Simulation summary

When the point defect Pt_Si in beta-Si3N4 (P63/m) (net magnetization 1 μB (q = +1), 0 μB (q = 0)) is calculated with DFT (r2SCAN), the total mass-weighted distortion ΔQ (+1/0) is 1.50 amu^½ Å and the maximum ionic displacement between the +1 and 0 charge states is 0.08 Å. We ran ωB97M-V//ωB97X-D3(BJ) on the gas-phase dissociation IrCp(CO)(py)⁺ → IrCp(CO)⁺ + pyridine (py: pyridine) (remark: not checked against measurements) and found that its dissociation energy at 0 K is 2.84 eV. We ran DFT (PBEsol) on antipolar orthorhombic Hf0.5Zr0.5O2 (Pbca) with 6.25 cat.% Al, 3.12 cat.% Ce and charge-compensating oxygen vacancies (1.56% of O sites) (no applied stress, one SQS realization with cell contents Zr15Hf14Al2CeO63) (remark: not checked against measurements) and found that its calculated band gap Eg (counting any defect levels) is 1.95 eV. When ScIrGe (Pnma) (r2SCAN-optimized geometry with lattice parameters b < a < c) is calculated with hybrid DFT (HSE06) (remark: its Fermi surface is small, so slight doping could change this greatly), the ballistic conductance per unit area across the (111) plane is 0.0479 ×10¹⁵ S/m². We ran optB88-vdW on rev-vdW-DF2 geometries on an ordered monolayer of the phosphonic acid C6H2F5O3P (R-PO(OH)2 → RPO3H* + ½ H2, R = pentafluorophenyl) on bare Cu(111) (3.64 molecules per nm², 2 per cell) (remark: this kind of calculation missed its lab check; such changes were mostly too negative; noisy by about 0.05 eV) and found that its work function difference (coated minus uncoated) is 0.15 eV. When the aqueous conversion of [PbCl(OH)(H2O)2] (seesaw, singlet) to [PbCl(OH)(H2O)] (trigonal pyramidal, singlet) (balanced by liquid water) is calculated with LC-ωPBE-D3(BJ)/SMD//B3LYP-D4 with no outer waters (remark: not checked against measurements), the ΔG° at 25 °C is -8.8 kJ/mol. When MoOCl4 adsorbed on bare iridium(111) (A = 1.02 nm² per cell) is calculated with rev-vdW-DF2//r²SCAN+rVV10 (remark: this method missed its lab check on desorption; a lower, reacted state exists; the adsorbed molecule has a nearly broken bond), the non-dissociative adsorption energy (negative if bound) is -2.78 eV. We ran DFT (PBEsol) on the fcc Rh(111)/Rh(111) interface with 3.6 × 10¹⁴ F atoms/cm² between the two sides (written bottom/top, close-packed rows ∥, the two leads aligned with each other) (remark: the same calculation in r2SCAN missed its lab check; an idealized interface) and found that its interface-stack work of separation, weakest plane is 3.23 J/m². When the gas-phase reaction MoCl6 + H2O → MoCl5(OH) + HCl is calculated with ωB97M(2)//PBE0-D3(BJ) (remark: not checked against measurements), the 298 K reaction enthalpy is -10.0 kJ/mol. We ran harmonic transition-state theory on optB88-vdW//rev-vdW-DF2 on Ti(N(CH3)2)2Cl2 + AlH(CH3)2 → Ti(N(CH3)2)2Cl + AlH(CH3)2Cl (all species adsorbed on Al3Ti(110), Al termination) (remark: the same calculation in rev-vdW-DF2 missed its lab check on barriers; the program warned about an electronic state) and found that its log10 k_fwd (s⁻¹ per site, unit coverages) at 200 °C is 7.2, its log10 k_fwd (s⁻¹ per site, unit coverages) at 300 °C is 8.3, its log10 k_fwd (s⁻¹ per site, unit coverages) at 400 °C is 9.0 and its base-10 logarithm of the per-site reverse rate constant in s⁻¹ at 300 °C and unit coverages is 7.0. We ran optB88-vdW//rev-vdW-DF2 on the reaction SiH3Cl* → SiH2Cl* + H* on Co/Si-terminated CoSi(100) (remark: not checked against measurements) and found that its ΔE of reaction with adsorbates at infinite separation is -0.03 eV. When polar o-Hf0.5Zr0.5O2 with 6.25% of the cations replaced by Ce (epitaxial constraint: polar phase (111), biaxial strain +3%, orientation of lowest energy for this phase, 1 SQS, Hf15Zr15Ce2O64) is calculated with r²SCAN+rVV10 (remark: not checked against measurements), the shortest axis of the pseudocubic unit cell is 5.137 Å, the length of the middle pseudocubic axis is 5.141 Å and the long-axis lattice parameter of the pseudocubic cell is 5.340 Å. When the reaction Al-O + HCl → Al-Cl + H-O of one molecule with one Al-O bond in Al2O3 in the amorphous state (one bond selected for low ETS, r = 1.77 Å, CN(attacked Al) = 4 O, CN(leaving O) = 3 Al, θ(Al–O–Al) = 91° and 138° relative to the bond) is calculated with PBE0-D3(BJ) on r²SCAN+rVV10 geometries (remark: not checked against measurements; a learned potential made the glass; other bonds change too; the search is unsure in glasses with a metal), the relative energy ΔE of the reactant complex (free gas + empty glass = 0) is 0.37 eV. When substitutional Pd on the W site in freestanding 2H-WSe2 monolayer is calculated with hybrid DFT (HSE06) (remark: such sites, shapes and spins missed their lab check), the nearest-neighbor Pd–Se distance in charge state -1 is 2.42 Å, the Bader partial charge on the Pd atom, cell charge -1 is 0.10 e, the total magnetic moment (spin only) in charge state -2 is 0.0 μB, the nearest-neighbor Pd–Se distance in charge state -2 is 2.42 Å and the Bader partial charge on the Pd atom, cell charge -2 is 0.10 e. We ran r²SCAN+rVV10 on InCl3(ads) on a-InGaZnO4, OH site density 6.9 /nm² (molecularly adsorbed at 0.86 per nm²) (remark: partly dissociated, with a bond stretched by over 18%; one small patch, and a learned potential made the glass; the surface is metastable, as it has a lower form; a bond of the surface opens) and found that its shortest Cl(adsorbate)-In(surface) bond length is 2.50 Å, its shortest In(adsorbate)-O(surface) bond length is 2.07 Å, its d_min(H···Cl) for O-H···Cl hydrogen bonds donated by the surface is 2.32 Å and its largest change in d(In–Cl) from the free to the adsorbed molecule is 0.456 Å. When the removal of one surface atom as SiH(g) on initially unpassivated silicon (111), 2×2 adatom model with rest atoms, after adsorbing 7.8 hydrogen atoms per nm² (surface area of 1.53 nm² per cell) is calculated with r²SCAN+rVV10 (remark: not checked against measurements; a rebuilt layer, which a real surface needn't reach; an upper bound), the ΔE_removal at the most favorable site found, with any ligands drawn from the surface is 5.72 eV.